DFT results

fluorinated wurtzite ZnO(10-10), with 11.9 F per nm², O atom (bonded to Ru; one of 3 alike) of intact adsorbed RuO4, coverage 0.75 per nm² by r2SCAN on r2SCAN+rVV10 geometries (remark: the surface is metastable, as it has a lower form; less sure, as electrons probably drifted into a level that the hole pulls down) => Bader charge of O (with the core hole, counting its charge) -0.36 e, adsorbate's gain of Bader electrons with the core hole (which overstates the charge transfer) 0.63
hydroxylated α-Al2O3(0001) substrate with 5.1 × 10¹⁴ terminal and 5.1 × 10¹⁴ bridging OH groups per cm², surface O atom (bonded to 3 Al; accepting an H bond from O; 2.3 Å below the adsorbate-free surface's top heavy atom) beside intact adsorbed acetic acid, adsorbed at a surface density of 0.73 × 10¹⁴ per cm² by r2SCAN on r2SCAN+rVV10 geometries (remark: a bond of the surface opens) => Bader charge of O (ground state) -1.63 e, Bader charge of O (with the core hole, counting its charge) -0.94 e
uncovered (111) face of In2O3 in its bixbyite form, surface O atom (bonded to 2 In, and to Si of the adsorbate; 0.2 Å above the adsorbate-free surface's top heavy atom) beside reacted SiCl4 (split into Cl3Si (on O) and Cl (on In)), adsorbed at a surface density of 0.56 × 10¹⁴ per cm² by r2SCAN on r2SCAN+rVV10 geometries (remark: other products may be lower) => Bader charge of O (ground state) -1.50 e, Bader charge of O (with the core hole, counting its charge) -0.90 e
monoclinic ZrO2, Mg-Ti pair (Mg_{Zr}–Ti_{Zr}), net charge -2 e by DFT (r2SCAN) => Bader charge of O (one atom 0.6 Å from the defect's centre) -1.20 e, Bader charge of O (one atom 2.3 Å from the defect's centre) -1.26 e, Bader charge of O (one atom 2.4 Å from the defect's centre) -1.38 e, Bader charge of O (one atom 2.5 Å from the defect's centre) -1.25 e, Bader charge of Zr (one atom 2.7 Å from the defect's centre) 2.65 e, Bader charge of O (mean over 3 atoms 2.9 Å from the defect's centre) -1.34 e
beta-Ga2O3 (C2/m), Cl-S pair (Cl_{O}–S_{O}), O site (3 × Ga, 1.84–1.94 Å), q = +1 by DFT (r2SCAN) => Bader charge of O (mean over 2 atoms 3.9 Å from the defect's centre) -1.29 e, Bader charge of O (one atom 4.0 Å from the defect's centre) -1.30 e, Bader charge of O (one atom 4.1 Å from the defect's centre) -1.28 e
α-cristobalite SiO2(101) slab with single (Q3) silanols at a coverage of 4.9 nm⁻², surface O atom (bonded to Si, and to Sn of the adsorbate; 0.3 Å below the adsorbate-free surface's top heavy atom) beside the adsorbed product of the step O-SnCl* + Sb(SiMe3)3 → O-Sn(Sb(SiMe3)2)* + SiMe3Cl (earlier: SnCl2 binds at O-H and loses Cl as HCl), adsorbed at a surface density of 0.61 × 10¹⁴ per cm² by r2SCAN on r2SCAN+rVV10 geometries (remark: the product may have lower forms; less sure, as electrons probably drifted into a level that the hole pulls down) => Bader charge of O (with the core hole, counting its charge) -0.87 e
hydroxylated (001) face of monoclinic-phase HfO2 bearing 7.6 bridging OH groups per square nanometer, surface O atom (bonded to 2 Hf, and to Al of the adsorbate; 0.2 Å below the adsorbate-free surface's top heavy atom) beside intact adsorbed AlCl3, adsorbed at a surface density of 0.95 × 10¹⁴ per cm² by r2SCAN on r2SCAN+rVV10 geometries (remark: at best metastable, as a reacted form is lower) => Bader charge of O (ground state) -1.44 e, Bader charge of O (with the core hole, counting its charge) -0.85 e
tetragonal TiSrO3, Nb substitutional on Ti, charge +1, atom: O with 1 Nb at 1.96 Å, 1 Ti at 2.01 Å and 4 Sr at 2.67 to 2.94 Å, 2.0 Å from the defect by DFT (r2SCAN) => Bader charge of O (ground state) -1.30 e, change in the Bader charge of O (from the perfect crystal) 0.01 e
A-La2O3, Ge-O pair (Ge_{La}–O_{i}), O site (4 × La, 2.37–2.45 Å), q = -1 by DFT (r2SCAN) => Bader charge of O (mean over 3 atoms 1.8 Å from the defect's centre) -1.37 e, Bader charge of O (one atom 2.3 Å from the defect's centre) -1.36 e, Bader charge of O (one atom 2.7 Å from the defect's centre) -1.32 e, Bader charge of La (mean over 3 atoms 3.1 Å from the defect's centre) 2.09 e, Bader charge of O (mean over 2 atoms 3.8 Å from the defect's centre) -1.39 e, Bader charge of La (one atom 4.6 Å from the defect's centre) 2.12 e
ordered Hf0.5Zr0.5O2 (Pc), Ta-O pair (Ta_{Hf}–O_{i}), polar orthorhombic phase, Hf and Zr in alternate (001) planes, charge +1, on the O site with 2 Zr at 2.04 to 2.16 Å and 1 Hf at 2.13 Å, atom: O with 1 O at 1.45 Å, 2 Zr at 2.10 to 2.14 Å and 1 Hf at 2.70 Å, part of the defect by DFT (r2SCAN) => Bader charge of O (ground state) -0.70 e
(0001) face of beta-Si3N4 with surface densities of 6.0 nm⁻² F and 6.0 nm⁻² NH, O atom (bonded to N and Si of the surface) of adsorbed atomic O, adsorbed at a surface density of 0.67 × 10¹⁴ per cm² by r2SCAN on r2SCAN+rVV10 geometries (remark: a bond of the surface opens) => Bader charge of O (ground state) -0.97 e, Bader charge of O (with the core hole, counting its charge) -0.56 e, adsorbate's gain of Bader electrons with the core hole (which overstates the charge transfer) 0.59